Calculated properties

electron-impact dissociative attachment of SiH3(OAc) gas forming SiH2(OAc) and H⁻ was studied in CCSD(T)//ωB97X-D3(BJ) (remark: not checked against measurements), where its thermochemical reaction threshold ΔE(0 K) equals 3.27 eV.
electron-impact cracking of SnF2(NH2)2 gas to SnF(NH2)2⁺ + F + 2e⁻ was studied in PBE0-D3(BJ)//ωB97X-D3(BJ) (remark: not checked against measurements), where its thermochemical reaction threshold ΔE(0 K) equals 12.29 eV.
Within ωB97M-V//ωB97X-D3(BJ), the electron-induced dipolar dissociation of gaseous AuCl(N2) into Cl⁻ and rearranged Au(N2)⁺ (remark: not checked against measurements) is found to have a thermochemical reaction threshold ΔE(0 K) of 8.37 eV.
Within ωB97M-V//ωB97X-D3(BJ), the gas-phase dissociative ionization e⁻ + GaF3(py) → GaF3 + pyridine⁺ + 2 e⁻ (py: pyridine) (remark: not checked against measurements) is found to have a thermochemical reaction threshold ΔE(0 K) of 10.84 eV.
Within PBE0-D3(BJ)//ωB97X-D3(BJ), the gas-phase dissociative ionization e⁻ + Ir(C5Me5)(C2H4)2 → Ir(C5Me5)(C2H4) + C2H4⁺ + 2 e⁻ (remark: not checked against measurements) is found to have a thermochemical reaction threshold ΔE(0 K) of 12.36 eV.
the gas-phase dissociative electron attachment e⁻ + SiH2F(NsBu2) → SiH2F + NsBu2⁻ was studied in r2SCAN-D4//ωB97X-D3(BJ) (remark: not checked against measurements), where its thermochemical reaction threshold ΔE(0 K) equals 3.05 eV.
Within ωB97M-V//ωB97X-D3(BJ), the gas-phase dissociative electron attachment e⁻ + SnMe3(NCO) → SnMe2(NCO) + CH3⁻ (remark: not checked against measurements) is found to have a thermochemical reaction threshold ΔE(0 K) of 2.91 eV.
electron-impact dissociative attachment of RhHCl2 gas forming RhHCl and Cl⁻ was studied in ωB97M-V//ωB97X-D3(BJ) (remark: not checked against measurements; a ground state's spin is unsure), where its thermochemical reaction threshold ΔE(0 K) equals -0.74 eV.
Within B2GP-PLYP-D3(BJ)//ωB97X-D3(BJ), non-resonant production of the fragment ion pair B⁺ + SH⁻ by electron impact on gaseous B(SH) (remark: not checked against measurements) is found to have a thermochemical reaction threshold ΔE(0 K) of 10.28 eV.
electron-impact cracking of OsOCl3 gas to OsOCl2⁺ + Cl + 2e⁻ was studied in B2GP-PLYP-D3(BJ)//ωB97X-D3(BJ) (remark: not checked against measurements), where its thermochemical reaction threshold ΔE(0 K) equals 11.64 eV.
Within ωB97M-V//ωB97X-D3(BJ), the gas-phase dissociative ionization e⁻ + AsEt → As + C2H5⁺ + 2 e⁻ (remark: not checked against measurements) is found to have a thermochemical reaction threshold ΔE(0 K) of 10.25 eV.
the gas-phase dissociative electron attachment e⁻ + Ru(allyl)Br → RuBr + allyl⁻ was studied in PBE0-D3(BJ)//ωB97X-D3(BJ) (remark: not checked against measurements), where its thermochemical reaction threshold ΔE(0 K) equals 2.64 eV.